1. orthorhombic Sc4CoCu2 in Cmmm: DFT (r2SCAN) shear modulus 42.8 GPa, E-modulus 109 GPa, ν 0.27, density ρ 4.72 g/cm^3, B 80.5 GPa, universal elastic anisotropy (AU) 0.43
2. tetragonal LaScTiIr2 in I-4m2: DFT (r2SCAN) calculated band-gap energy 0.00 eV
3. triclinic C11H13N5O6 in P-1: r2SCAN+rVV10 formation energy per atom -0.19 eV/atom
4. MnAlO(PO4) in P21/c: r2SCAN+U average Bader charge of Mn 1.59 e, average Bader charge of Al 2.58 e, average Bader charge of P 3.91 e, average Bader charge of O -1.62 e